Simulation summary

1. PtPd7 [Cmmm], +3% uniaxial strain along [001], other dimensions held: DFT-r2SCAN mean NN distance 2.756 Å, shortest Pd–neighbor distance in the first coordination shell 2.750 Å, largest Pd–ligand distance in the first coordination shell 2.818 Å
2. tetragonal Mn₈Ge [I4/mmm, no. 139], +1.6% biaxial (001) strain at constant perpendicular cell length: DFT-r2SCAN mean NN distance 2.371 Å, shortest Mn–neighbor distance in the first coordination shell 2.331 Å, largest Mn–ligand distance in the first coordination shell 2.700 Å
3. trigonal NiCo₂NbSi₅ [P3m1, no. 156], keeping the HfCo₂NiSi₅ lattice: DFT-r2SCAN mean NN distance 2.336 Å, mean bond length between the Nb site and its 10 nearest neighbours 2.648 Å
4. R-Nb₂O₅, +1.5% biaxial (100) strain at constant perpendicular cell length: DFT-HSE06 mean NN distance 1.846 Å, shortest O–neighbor distance in the first coordination shell 1.748 Å, largest O–ligand distance in the first coordination shell 2.179 Å
5. trigonal WNb₂Si₃C₆ [P3m1, no. 156], +2% [1-100] uniaxial strain, lateral dimensions fixed: DFT-r2SCAN mean NN distance 1.961 Å, shortest Si–neighbor distance in the first coordination shell 1.913 Å, largest Si–ligand distance in the first coordination shell 1.961 Å
6. 2H-SnS2 [P-3m1], +3.6% shear strain between [1-100] and [11-20]: HSE06+D3 mean NN distance 2.531 Å, shortest Sn–neighbor distance in the first coordination shell 2.531 Å, largest Sn–ligand distance in the first coordination shell 2.584 Å
7. ZnSnSSe [P63mc], +1% biaxial strain in the (0001) plane, other dimensions held: r²SCAN+rVV10 mean NN distance 2.499 Å, shortest Sn–neighbor distance in the first coordination shell 2.628 Å, largest Sn–ligand distance in the first coordination shell 2.805 Å
8. cubic Li₇Rh [Fm-3m, no. 225], shear strain of +2.25% between the [001] and [110] directions: DFT-r2SCAN mean NN distance 2.780 Å, shortest Li–neighbor distance in the first coordination shell 2.780 Å, largest Li–ligand distance in the first coordination shell 2.825 Å